DFT results

At the r2SCAN+SOC level, neutral interstitial platinum in YPtAu2 (I-4m2) (36 atoms per supercell, pure elements as reference) (remark: doubtful: it includes the strain energy of another functional's geometry) shows a formation energy E_f of 1.76 eV. According to HSE03, SrNiCu2Ga4 (R-3m) has an electronic density of states near the Fermi level (within about 0.2 eV) of 0.296 states/eV per atom. At the DFT-r2SCAN level, a substitutional cobalt impurity at the copper site in rhombohedral LaCuO3 (1-in-8 replacement) (remark: doubtful: the cells may be in different spin or electronic states, so their differences needn't come from the stated change) shows a ΔE_sub of -2.21 eV. According to DFT-r2SCAN, a substitutional nitrogen impurity at the oxygen site (site 2 of 3) in BaSrRhO3 (C2/m) (1-in-18 replacement) has a lattice constant a of 13.72 Å, a b-axis length of 3.883 Å, a length of lattice vector c of 7.578 Å, an average distance from the dopant site to its nearest neighbor of 1.863 Å and a ΔV/V (per-atom volumes) of 0.507 %. According to HSE12s, Mg2Ni3In (P6_3/mmc) has a calculated VBM–CBM gap of 0.00 eV. According to DFT-PBEsol, the (100) surface of TiPd5Cu2 (I4/mmm) (3.9 Å film) has a workfunction of 4.93 eV. At the HSE12s level, La substituting for Hf in Hf4Co7Ge6 (Im-3m) (1 in 8) shows an electronic density of states near the Fermi level (within about 0.4 eV) of 0.435 states/eV per atom. According to r2SCAN+D3(BJ)-ATM, neutral antisite platinum on the germanium sublattice (site 1 of 3) in Ti4Pt4Ge3Si (Cm) (calculated in a cell of 36 atoms) (remark: doubtful) has a net spin magnetic moment per cell of 2 Bohr magnetons. According to GAM, a (110) film of MgSc3Pd2 (about 12 Å thick, with Zn for the outermost Mg) has an electronic density of states near the Fermi level (within about 0.2 eV) of 1.007 states/eV per atom. According to DFT-HSE06, WTiSi3C5 (P3m1) (remark: doubtful: the cell's symmetry or starting geometry may have kept it from a lower structure) has an electronic density of states near the Fermi level (within about 0.4 eV) of 0.223 states/eV per atom. At the DFT-PBEsol level, a substitutional phosphorus impurity at the tellurium site (next to 3 K, 1 Sc and 2 Y) in K2YScTe4 (P2/m) (1-in-16 replacement) (remark: doubtful) shows a ΔE_sub of 1.48 eV. At the v2-sregTM level, a neutral chlorine-site vacancy (site 1 of 2) in KNa2YCl6 (R3) (calculated in a cell of 30 atoms) shows a net spin magnetic moment per cell of 1.019 Bohr magnetons and a largest local magnetic moment (spin contribution) of 0.222 Bohr magnetons. At the DFT-r2SCAN level, the (10-10) surface of Sc2AuAl3 (P63/mmc) (13.9 Å film) shows an electronic density of states near the Fermi level (within about 0.2 eV) of 0.749 states/eV per atom. At the MACE-MPA-0 (machine-learned potential) level, ScTa2Ga4 (I4/mmm) (remark: without LO-TO splitting) shows an ω_max(Γ) of 199 cm⁻¹. At the DFT-HSE06 level, the (010) surface of Rb2Li2PbO4 (C2/m) (6.9 Å film) shows a calculated minimum direct energy gap of 2.124 eV. At the DFT-r2SCAN level, a neutral Co vacancy in MoCoGa (I4mm) (27-atom cell, from the pure elements) (remark: doubtful) shows a formation energy E_f of 0.97 eV.